Calculated properties

| formula | space group | functional | shear modulus [GPa] | elastic modulus (E) [GPa] | expt. |
|---|---|---|---|---|---|
| Y3Fe2Ga3O12 garnet | - | r2SCAN+U | 85 | 220 | - |
| Cu1 Pb3 Y5 | P63/mcm | r2SCAN+rVV10 | 41 | 101 | - |
| Ba1 Ge1 Na1 | Cmcm | DFT (r2SCAN) | 13 | 31 | - |
| Au5 Li1 Zn2 | Pbam | DFT (r2SCAN) | 25 | 71 | - |
| Ba4 Ca3 | I4/mmm | DFT (r2SCAN) | 7 | 19 | - |
| Au1 Zn4 Zr1 | P6/mmm | DFT (r2SCAN) | 47 | 123 | - |
| RuN2 | Pnnm | DFT (r2SCAN) | 181 | 454 | - |
| Ge3 Na1 Ni5 | Cmcm | DFT (r2SCAN) | 43 | 115 | - |
| platinum ditelluride | P-3m1 | r2SCAN+D4 | 34 | 84 | - |
| Ag1 Np1 O4 | P21/c | DFT (r2SCAN) | 20 | 54 | - |
| Pd1 Rh2 Te6 | C2/m | DFT (r2SCAN) | 32 | 83 | - |
| As4 Ti1 Zr3 | P3m1 | DFT (r2SCAN) | 72 | 182 | - |
| Bi2 Ir1 | P21/c | r2SCAN+rVV10 | 58 | 147 | - |
| MgBe4Te5 | P3m1 | r2SCAN+rVV10 | 31 | 77 | - |
| Gd1 O4 V2 | I41/amd | r2SCAN+rVV10 | 77 | 204 | - |
| B4 Ca1 Re1 | Cmmm | DFT (r2SCAN) | 189 | 436 | - |
| C1 N2 O2 Ti5 | R-3m | DFT (r2SCAN) | 147 | 368 | - |
| calcium hexafluoroplatinate | R-3 | r2SCAN+rVV10 | 15 | 38 | - |
| As1 Cd1 In3 Te4 | P1 | r2SCAN+rVV10 | 17 | 44 | - |
| Nd4 P1 Te3 | Cmmm | DFT (r2SCAN) | 36 | 90 | - |
| I1 Mo1 S1 | F-43m | r2SCAN+rVV10 | 37 | 90 | - |
| ZnAl2O4 spinel | Fd-3m | r2SCAN+U | 110 | 281 | shear modulus 95.1 GPa (gahnite, Voigt-Reuss-Hill average, Brillouin scattering), Young's modulus 242 GPa (spinel, ceramic, fully dense) |
| RbV3O8 | P21/m | DFT (r2SCAN) | 17 | 43 | - |
| ZnIn2GeN4 | I-42m | DFT (r2SCAN) | 72 | 187 | - |